Computed values

Crystal	Symmetry	Case	Functional	E_vac − E_VBM [eV]
Mg₂Zn₂Se₃Te (010)	Cm, no. 8	4.2-Å-thick slab	LDA	6.2
TlCuBiCl₆ (100)	C2, no. 5	13.8-Å-thick slab	r2SCAN	7.0
ordered Ga₀.₄Al₀.₆Sb (100)	I4̄m2, no. 119	6.5-Å-thick slab	HISS	5.4
CaLaAsSe (112̄0)	R3m, no. 160	6.4-Å-thick slab	PBEsol	3.5
Cd₅S₂SeTe₂ (010)	Cm, no. 8	4.3-Å-thick slab	HSE06	6.2
Cs₂PoI₆ (111)	Fm3̄m, no. 225	6.8-Å-thick slab	BLYP+D3(BJ)	5.3
AgBSe₂	-	freestanding sheet	r2SCAN	5.8
HfSn₂S₆	C2/m, no. 12	freestanding sheet, layer count 1	rev-vdW-DF2	6.8
MgCd₂Zn₂Se₅ (112̄0)	R3m, no. 160	8.3-Å-thick slab	HSE03	6.3
YInSe₃ (112̄0)	R3c, no. 161	14.1-Å-thick slab	HSE06	6.4
CaSiN₂ (calcium silicon nitride)	I4̄2d, no. 122	(110) face, 7.4-Å-thick slab	MS1	4.4
ordered Mg₀.₅Hg₀.₅S (010)	Cm, no. 8	4.1-Å-thick slab	PBEsol+D3	6.2
HgZn₃S₃Te (112̄0)	P3m1, no. 156	6.0-Å-thick slab	r2SCAN	5.9
Cd5S2Te3	Imm2	(100) surface, 6.6 Å film	r2SCAN	5.8
ZnRe₂O₈ (zinc perrhenate)	P3̄m1, no. 164	freestanding sheet, layer count 1	r2SCAN+D3(BJ)	9.2
Pb₃Sn₂Se₄Te (112̄0)	R3m, no. 160	6.5-Å-thick slab	r2SCAN	4.6